Crystal  Symmetry  Case  Method  Work function [eV]
LaPdGa2Si  Imm2  (100) surface, 6.3 Å film  DFT-HSE06  3.97